Formula  Symmetry  System  Theory  Remark  Result
monoclinic Zn3MgSeTe3  Cm, #8  -  HISS  -  effective mass of electrons 0.19 m_0
HT-PtTiGe  -  -  PET-MAD-S 1.6 (machine-learned potential)  without LO-TO splitting  highest-frequency Γ mode without LO–TO splitting 296 1/cm
monoclinic Zn3Cd3S4Se2  C2, #5  -  DFT (PBEsol)  -  lowest q = 0 optical phonon frequency ν_opt (minus sign if imaginary) 55.55 1/cm
monoclinic Co3U  C2/m, #12  rhodium on the cobalt site (Rh_Co) (site 1 of 3), 1 in every 27 substituted  DFT (r2SCAN)  -  lattice parameter a 8.214 Å; cell parameter along the b axis 4.743 Å; length of lattice vector c 8.459 Å; avg. dopant–NN distance (6 neighbors) 2.512 Å; ΔV_atom/V_atom 1.239 %